DFT results

[hybrid DFT (HSE06)] In1 Rb1 Te1 in Cmcm, on the lattice of KInTe: calculated band gap = 0.42 eV
[MACE-MPA-0+D3(BJ) (machine-learned potential)] Bi1 Ge1 Te3 in P-31m: shear modulus (Hill average) = 15.28 GPa, Young's modulus (Hill average) = 39.64 GPa, elastic constant C11 = 60.79 GPa, elastic constant C12 = 18.99 GPa, elastic constant C13 = 22.82 GPa, elastic constant C33 = 43.93 GPa
[PET-OMAD-S (machine-learned potential)] O2 P1 in I41/amd: volume = 10.0 Å³ per atom
[DFT-LDA] Ag2 Cs3 K1 Sb2 in Pm: formation energy = -0.41 eV per atom
[r²SCAN+rVV10] S3 Se1 Sn1 W1 in Pm: mean distance from the W site to its 6 nearest neighbours = 2.465 Å
[GW (G0W0@r²SCAN)] Cs2 H6 Li1 Mn1 in P-3m1: calculated band gap = 2.43 eV
[hybrid DFT (HSE06)] Al4 Ga1 N8 Sc3 in Cm, +2% biaxial strain in the (010) plane: longest distance from Ga to its first shell of neighbours = 2.054 Å, strain normal to the (010) plane = -1.414 %
[DFT (r2SCAN)] Ni1 O4 Zn2 in Imma, -1.5% biaxial strain in the (010) plane: lattice constant a = 5.673 Å, lattice constant b = 5.869 Å, lattice constant c = 8.390 Å, density = 6.026 g/cm³, mean distance to the nearest neighbour = 1.904 Å, shortest distance from Ni to its first shell of neighbours = 1.857 Å
[DFT (r2SCAN)] beta-HgS, +0.75% biaxial strain in the (001) plane: density = 7.359 g/cm³, mean distance to the nearest neighbour = 2.574 Å, shortest distance from Hg to its first shell of neighbours = 2.574 Å, longest distance from Hg to its first shell of neighbours = 2.574 Å, strain normal to the (001) plane = -1.198 % [measured: unstrained HgS (black, cubic, F-43m): density 7.7 g/cm³ (298 K)]
[PET-OMat-S+D3(BJ) (machine-learned potential)] Mg2CdZnTe4 in C2: volume = 32.2 Å³ per atom
[r²SCAN+rVV10] Zr2Ga3 in Cmcm: formation energy = -0.66 eV per atom
[BEEF-vdW] NaIn3As2S2 in P-4m2 (remark: doubtful: the result may have an error that comes from the set-up or the analysis; without LO-TO splitting): highest zone-center phonon frequency = 276 cm⁻¹
[SevenNet-l3i5 (machine-learned potential)] Au4 Rh1 Sc5 in P4/mmm: volume = 19.3 Å³ per atom
[DFT (PBEsol)] Ag1 Ir1 O6 Pd2 in R3: volume = 11.6 Å³ per atom
[DFT (PBEsol)] Al1 C1 Ta2 in P63/mmc, at 15 GPa: volume = 13.2 Å³ per atom
[r²SCAN+SOC] Hf2Cu2GaSiAs2 in P-4m2: formation energy = -0.55 eV per atom